First-principles data

r²SCAN+rVV10 predicts that a surface Si atom (bonded to 4 N, and to N of the adsorbate; 1.5 Å below the adsorbate-free surface's top heavy atom) beside intact adsorbed pyridine on amorphous Si3N4 with 4.3 F and 4.3 NH per nm² (coverage 0.86 per nm²) (remark: one small patch, and a learned potential made the glass; the surface is metastable, as it has a lower form) has a d_min(Si–N) of 1.74 Å, a largest bonded Si–N distance of 1.85 Å and a bond length between surface Si and adsorbate N of 2.12 Å.

r²SCAN+rVV10 predicts that a Si atom (bonded to 2 N and 2 C) of intact adsorbed SiMe2(NMe2)2 on bare GaAs(110) (coverage 0.74 per nm²) has a d_min(Si–N) of 1.70 Å, a largest bonded Si–N distance of 1.85 Å, a d_min(Si–C) of 1.86 Å, a largest bonded Si–C distance of 1.87 Å and a vertical distance above the highest heavy atom of the adsorbate-free surface of 3.2 Å.

r²SCAN+rVV10 gives a Si atom (bonded to 2 N and 2 C) of intact adsorbed SiMe2(NMe2)2 on adsorbate-free Al(111) (θ = 0.91 nm⁻²) a d_min(Si–N) of 1.72 Å, a largest bonded Si–N distance of 1.85 Å, a length of the Si–C bond of 1.86 Å and a vertical distance above the highest heavy atom of the adsorbate-free surface of 4.0 Å.